[vdW-DF-C09] WMo3S8 in Imm2, +1% biaxial strain in the (010) plane: m_h* (harmonic average over directions) = 0.632 m_e
[DFT-LDA] zirconium platinum sulfide ZrPtS4 in P2/m, no. 10, +3% uniaxial strain along [010], other dimensions held: m_h* (harmonic average over directions) = 0.510 m_e
[DFT (PBE)] silver copper iodide AgCu5I6 in Pm, no. 6: m_h* (harmonic average over directions) = 0.427 m_e
[DFT (PBE)] calcium strontium tin oxide CaSrSn2O6 in P4/mmm, no. 123 (remark: doubtful): m_h* (harmonic average over directions) = 1.041 m_e
[vdW-DF2] ScLuO3 in R-3c: m_h* (harmonic average over directions) = 0.800 m_e
[DFT (PBE)] Cd7MgSe8 in P3m1: m_h* (harmonic average over directions) = 0.240 m_e
[DFT (PBEsol)] yttrium gallium aluminum oxide Y2GaAlO6 in P-6m2, no. 187: m_h* (harmonic average over directions) = 1.152 m_e, modulus of rigidity (Hill average) = 79.93 GPa, E_Hill = 208.7 GPa, single-crystal elastic constant C11 = 257.1 GPa, single-crystal elastic constant C12 = 122.2 GPa
[PBE+D3(BJ)] LiOH in P4/nmm, no. 129: m_h* (harmonic average over directions) = 1.788 m_e
[DFT (PBE)] tetragonal NaNbO3 in P4/mbm, -1% biaxial strain in the (110) plane (remark: doubtful): m_h* (harmonic average over directions) = 1.672 m_e
[DFT (PBEsol)] GeSiO4 in P2, no. 3 (remark: doubtful): m_h* (harmonic average over directions) = 4.979 m_e
[GLLB-SC] Si6Ge5Sn in Cm: m_h* (harmonic average over directions) = 0.134 m_e
[DFT (PBEsol)] Si3GeN4SeO in P1, -1.5% biaxial strain in the (100) plane (remark: doubtful): m_h* (harmonic average over directions) = 1.419 m_e